With PBEsol ΔSCF on r2SCAN+rVV10 geometries, we obtain for a surface Pt atom (bonded to 9 Pt, and to C of the adsorbate; 0.2 Å above the adsorbate-free surface's top heavy atom; Pt-Pt 2.77 to 2.91 Å, Pt-adsorbate C 1.84 Å) beside reacted Mo(CO)6 (split into C5MoO5 (on Pt) and CO (on Pt)) on adsorbate-free Pt(111) (areal coverage of 0.94 per square nanometer) (remark: its lab check passed, but had no case like this; other products may be lower) a BE(Pt 4f7/2) relative to the Fermi edge with single-line experimental calibration of 72.18 eV and a ΔE_B(Pt 4f7/2) relative to the substrate line of 1.12 eV.